Simulation summary

We ran GGA-PBEsol on ordered CaAuAs$_{0.5}$Sb$_{0.5}$ (space group P3m1, trigonal) ((0001)-plane biaxial strain: +3%, cell clamped out of plane) and found that its electronic density of states near the Fermi level (within about 0.2 eV) is 0.076 states/eV per atom, its E(ε) − E(0) is 25.91 meV per atom and its mean in-plane stress σ$_∥$ (positive = tensile) is 5.632 GPa.
When HfCuSiAs (space group P4/nmm) (+1.5% shear strain between [001] and [100]) is calculated with HSE, the electronic density of states near the Fermi level (within about 0.2 eV) is 0.102 states/eV per atom.
We ran GGA-PBEsol on ordered Zn$_{0.75}$Cd$_{0.25}$S$_{0.5}$Se$_{0.5}$ (space group R$\bar{3}$m, rhombohedral) and found that its electronic density of states near the Fermi level (within about 0.2 eV) is 0.246 states/eV per atom.
We ran OFR2 on Co$_7$W (space group Fm$\bar{3}$m, cubic) and found that its electronic density of states near the Fermi level (within about 0.2 eV) is 0.870 states/eV per atom, its spin polarisation in the vicinity of the Fermi level is -71.16 % and its highest spin magnetic moment among all atomic sites is 2.021 Bohr magnetons.
When NiAs-type vanadium(II) sulfide (under 10 GPa) is calculated with vdW-DF3-opt1, the electronic density of states near the Fermi level (within about 0.2 eV) is 0.675 states/eV per atom and the average band velocity magnitude at E$_F$ is 3.944 10⁵ m/s.
We ran HSE on InMn (space group P4/mmm, tetragonal) and found that its electronic density of states near the Fermi level (within about 0.2 eV) is 0.304 states/eV per atom, its spin polarisation in the vicinity of the Fermi level is -2.00 %, its isotropic shear modulus μ (Hill approximation) is 26.64 GPa, its Hill Young's modulus E$_H$ is 69.66 GPa, its elastic stiffness c11 is 100.2 GPa and its elastic stiffness c12 is 40.30 GPa.
We ran mBEEF on rhombohedral NaRhF₆ (space group R-3) (remark: doubtful: the cells may be in different spin or electronic states, so their differences needn't come from the stated change) and found that its electronic density of states near the Fermi level (within about 0.2 eV) is 0.650 states/eV per atom.
When Ag$_6$Pt (space group I4/mmm, tetragonal) is calculated with HISS, the electronic density of states near the Fermi level (within about 0.2 eV) is 0.224 states/eV per atom.
When Bi5GeS4 (space group I4/m) is calculated with revTPSS, the electronic density of states near the Fermi level (within about 0.2 eV) is 0.535 states/eV per atom.
When Ru$_3$Mo$_2$Co (space group P$\bar{6}$m2, hexagonal) (using the WMo$_2$Ru$_3$ cell parameters) is calculated with GGA-PBEsol, the electronic density of states near the Fermi level (within about 0.2 eV) is 1.054 states/eV per atom, the spin polarisation in the vicinity of the Fermi level is -7.05 % and the highest spin magnetic moment among all atomic sites is 1.533 Bohr magnetons.
When PdNiCo$_2$ (space group P2$_1$/m, monoclinic) (using the Co$_2$NiCu cell parameters) is calculated with HSE (remark: doubtful: the cell isn't fully relaxed), the electronic density of states near the Fermi level (within about 0.2 eV) is 0.318 states/eV per atom, the spin polarisation in the vicinity of the Fermi level is -28.14 % and the highest spin magnetic moment among all atomic sites is 2.291 Bohr magnetons.
When L12 Ni3Sn (space group Pm-3m) (+0.5% biaxial strain in the (001) plane) is calculated with optB88-vdW (remark: doubtful: the average over energy may be far from the value at the Fermi level itself, and can even change the other way), the electronic density of states near the Fermi level (within about 0.2 eV) is 0.736 states/eV per atom.
We ran TM on NbZrCN (space group Pmma, orthorhombic) (+0.5% (001) biaxial strain) and found that its electronic density of states near the Fermi level (within about 0.2 eV) is 0.245 states/eV per atom, its E(ε) − E(0) is 1.091 meV per atom and its mean in-plane stress σ$_∥$ (positive = tensile) is 3.078 GPa.
When InNi$_2$U$_2$ (space group P4/mbm, tetragonal) ((001)-plane biaxial strain: +2.4%, cell clamped out of plane) is calculated with LDA, the electronic density of states near the Fermi level (within about 0.2 eV) is 2.552 states/eV per atom, the spin polarisation in the vicinity of the Fermi level is 70.67 % and the highest spin magnetic moment among all atomic sites is 0.990 Bohr magnetons.
We ran AM05 on FePt4Ni2Pd (space group Pm) and found that its electronic density of states near the Fermi level (within about 0.2 eV) is 1.217 states/eV per atom, its spin polarisation in the vicinity of the Fermi level is -49.41 % and its highest spin magnetic moment among all atomic sites is 3.033 Bohr magnetons.
We ran SG4 on CuRu$_2$Ti$_3$ (space group P4/mmm, tetragonal) (uniaxial [001] strain of +2.4%, laterally clamped) and found that its electronic density of states near the Fermi level (within about 0.2 eV) is 0.702 states/eV per atom, its E(ε) − E(0) is 5.777 meV per atom and its tension-positive uniaxial stress is 5.737 GPa.
We ran AM05 on Ta2Au3 (space group I4/mmm) (+1% uniaxial strain along [100]) and found that its electronic density of states near the Fermi level (within about 0.2 eV) is 0.602 states/eV per atom.
We ran OFR2 on orthorhombic tungsten diphosphide (applied [001]–[100] shear of +2.25%) and found that its electronic density of states near the Fermi level (within about 0.2 eV) is 0.176 states/eV per atom, its E(ε) − E(0) is 3.697 meV per atom and its shear component of the stress tensor is 3.561 GPa.
When Bi$_2$NiNb$_6$ (space group P$\bar{6}$2m, hexagonal) is calculated with HSE, the electronic density of states near the Fermi level (within about 0.2 eV) is 0.560 states/eV per atom.
When GaNb$_4$C$_2$ (space group R$\bar{3}$m, rhombohedral) (-2% strain applied along the [11$\bar{2}$0] axis) is calculated with r²SCAN, the electronic density of states near the Fermi level (within about 0.2 eV) is 0.414 states/eV per atom, the E(ε) − E(0) is 5.072 meV per atom and the tension-positive uniaxial stress is -5.811 GPa.
We ran TASK on Al$_3$PtW$_2$ (space group R$\bar{3}$m, rhombohedral) and found that its electronic density of states near the Fermi level (within about 0.2 eV) is 0.440 states/eV per atom.
We ran vdW-DF-cx on HfRh5 (space group Cmmm) and found that its electronic density of states near the Fermi level (within about 0.2 eV) is 1.144 states/eV per atom.
When ZrSeTe (space group C2/m, monoclinic) is calculated with optB88-vdW, the electronic density of states near the Fermi level (within about 0.2 eV) is 0.171 states/eV per atom.
We ran GGA-PBEsol on Al$_3$Li$_7$ (space group C2/m, monoclinic) (using the Ag$_7$Al$_3$ cell parameters) (remark: doubtful) and found that its electronic density of states near the Fermi level (within about 0.2 eV) is 0.379 states/eV per atom.